Computed values

compound	symmetry	functional	lowest zone-center optical phonon frequency (negative if imaginary) [cm^-1]
GeSe2	I41/amd	AM05	-37.79